compound	symmetry	theory	near-Fermi-level density of states (DOS, window half-width ≈ 0.2 eV) [states/eV per atom]	spin polarisation in the vicinity of the Fermi level [%]	maximum site-projected spin moment [μB]
Pt3RhCo6	P3m1	HSE06 hybrid DFT	0.372	-15.95	2.301